compound  functional  remark  nearest-neighbour distance to Rh at the saddle point for the most facile hop [Å]  Δz from the clean surface's topmost atom, at the saddle point of the hop with the lowest activation energy [Å]  Bader charge at the saddle point of the lowest-barrier hop [e]  abs(ms) of the adatom from Hirshfeld partitioning, saddle point of the lowest-barrier hop [μB]
isolated Ru(ads) on biaxially strained Rh(111) (ε = −3%, compressive)  DFT-PBEsol  -  2.35  1.90  0.21  1.80
single Cu adatom on a bilayer of Rh adopting the in-plane lattice of Cu(111)  r²SCAN+rVV10  the slab's magnetism may be an artefact; the added element's arrangement is assumed  2.43  1.54  0.20  0.00